Calculated properties

Calculations on La2Rh8As [Amm2, no. 38] with r²SCAN yield a resistivity times mean free path along worst axis of 15.4 ×10⁻¹⁶ Ω m².